Simulation summary

Within LAK on r²SCAN geometries, an O atom (bonded to 3 In and 1 Ga; 3.98 Å from the defect) at interstitial H (charge -1; as H on metal; nearest metals Zn at 1.7 Å, In at 1.9 Å, Zn at 2.4 Å, In at 3.1 Å and Ga at 3.5 Å) in InGaZnO₄ (amorphous) (remark: such values missed their lab check; a learned potential made the glass; usually not the lowest form at this charge) is found to have a quadrupole coupling C_Q of ¹⁷O of -2.52 MHz.